When Sc5In4Ge [P4/mmm] (-1.5% biaxial strain in the (110) plane) is calculated with DFT (PBEsol), the average volume per atom is 20.5 Å^3/atom.
When MoWSi4 [P4/nmm, No. 129] is calculated with PBEsol+DMFT, the maximum dynamically screened moment of a d shell in the paramagnetic state is 0.000 μB, the largest unscreened (instantaneous) d-shell local moment is 1.663 μB and the mass enhancement factor is 1.029.